Crystal & Case & Theory & Remark & ΔE_seg (bulk Mo substitutional reference, negative = exothermic segregation) [eV] \\
\hline
Ge in the Mo Σ17 (530)[001] symmetric tilt GB (bcc) & substitutional at the most compressed Mo site, one solute per 0.87 nm² & r2SCAN meta-GGA & this method missed its lab check & -0.50 \\